When Cu2ZnSiSe3S (space group Cm, No. 8) is calculated with an optimally tuned hybrid with spin-orbit coupling, the calculated bandgap is 1.97 eV.

We ran r2SCAN meta-GGA on CdSc2O4 (space group Fd-3m, No. 227) and found that its calculated bandgap is 3.43 eV.